Computed values

## Co2IrAl4 [R-3m, no. 166], in the Co2NiAl4 lattice
DFT-PBEsol results
calculated bandgap: 0.00 eV

## Y2Ni3SnGe4 [P-4m2, no. 115]
vdW-DF-cx results
near-Fermi-level density of states (DOS, window half-width ≈ 0.2 eV): 0.325 states/eV per atom

## CoCu2AuIn2 [P-4m2, no. 115]
MACE-MPA-0 (machine-learned potential) results
heat of formation: 0.09 eV per atom

## Be2Zn5S7 [R3m, no. 160], (0001) biaxial strain, ε = +3%
PBEsol+D4 results
electron effective mass m*: 0.23 m0

## ZrTaNi2Ge4 [P4mm]
DFT-r2SCAN results
density ρ: 9.160 g/cm3
mean nearest-neighbour (NN) spacing: 2.532 angstrom
a-axis lattice constant: 3.721 angstrom
unit-cell edge length c: 8.903 angstrom
⟨d⟩ from the Ta site to its 12 NNs: 2.814 angstrom

## HfNbPtS6 [P3m1, no. 156], (0001) biaxial strain, ε = -4.5%
vdW-DF-cx results
near-Fermi-level density of states (DOS, window half-width ≈ 0.2 eV): 0.257 states/eV per atom

## Lu3In5 [Cmmm, no. 65]
BEEF-vdW results
heat of formation: -0.31 eV per atom

## LaScAg2Cd2As4 [P3m1, no. 156]
DFT-r2SCAN results
heat of formation: -0.71 eV per atom

## Mn2RuPd6 [Fmmm]
DFT-PBEsol results
remark: doubtful
atomic volume: 14.1 A^3/atom

## Nb2V2C3N [R-3m, no. 166]
optB88-vdW results
remark: doubtful: it includes the strain energy of another functional's geometry
heat of formation: -0.71 eV per atom

## CuAgSb2Se4 [Pmn2_1, no. 31]
MACE-MPA-0 (machine-learned potential) results
heat of formation: -0.21 eV per atom

## Co2Pt [Cmcm, no. 63], FM configuration
WC results
maximum spin magnetic moment on a single atom: 1.741 μ_B